First-principles data

ωB97M-V/C-PCM//B3LYP-D4 run on the aqueous cleavage of the Si-N bond of Si(OH)3-NH2 (a cluster model of silicon nitride) by water (helped by H2SO4), 3 further explicit waters, etchant at 1 mol/L, its parts already together, associative path (remark: this method missed its lab check; ωB97M-V's Si-N barriers are far below those from measured etch rates) finished: Gibbs energy of activation at 25 °C taken as the largest increase from the reactants or any preceding minimum on or off the reaction path = 26.3 kJ/mol, log10 of the per-bond transition state theory rate in s⁻¹ at 25 °C with 1 M preformed etchant complex = 8.2
ωB97M-V//ωB97X-D3(BJ) run on gaseous WCl5(NHMe), name: pentachloro(methylamido)tungsten (remark: not checked against measurements; far from the other functionals) finished: VEA = 3.69 eV, electron affinity E(optimized neutral) − E(optimized anion) = 3.96 eV, first VDE of the corresponding monoanion = 4.14 eV
RPBE//rev-vdW-DF2 run on molybdenum(III) iodide [P63/mcm] (remark: not checked against measurements; has imaginary modes; open d shells are described poorly without a U) finished: Gibbs free energy of formation at 200 °C from solid Mo and I2 gas at 1 bar (harmonic approximation) = 0.069 eV/atom, Gibbs free energy of formation at 300 °C from solid Mo and I2 gas at 1 bar (harmonic approximation) = 0.126 eV/atom, Gibbs free energy of formation at 400 °C from solid Mo and I2 gas at 1 bar (harmonic approximation) = 0.182 eV/atom
HSE06 ΔSCF on r2SCAN geometries run on gallium mononitride, (N_{i}–B_{Ga}) defect complex, charge -1, atom: B with 4 N at 1.44 to 1.70 Å, part of the defect (remark: such values missed their lab check, which had only other elements) finished: ΔE_B(B 1s) relative to B_Ga (q = 0) = -1.53 eV